1. Bi substitutional at the Te site of freestanding single-layer 2H-MoTe2: HSE06 (remark: such sites, shapes and spins missed their lab check) d_min(Bi–Mo) in charge state +1 2.88 Å, Bader (QTAIM) charge of the Bi atom, q = +1 0.18 e, N_↑ − N_↓ (q = 0) 1 Bohr magnetons, d_min(Bi–Mo) in charge state 0 2.86 Å, Bader (QTAIM) charge of the Bi atom, q = 0 0.09 e, N_↑ − N_↓ (q = -1) 0.0 Bohr magnetons